DFT results

Within HSE06, Ba2TeS [R3m] is found to have a calculated minimum vertical gap between the valence and conduction bands of 2.71 eV, a calculated E_g (with SOC) of 2.17 eV and a calculated E_g^dir (with SOC) of 2.60 eV.
SrCoF4 [Ama2] was studied in HSE06, where its calculated minimum vertical gap between the valence and conduction bands equals 5.03 eV.